{"formula": "Ca1 Ru4 Sn6", "sg": "No. 121", "xc": "PBEsol", "remark": "without LO-TO splitting", "highest optical phonon frequency at Γ [cm-1]": 266}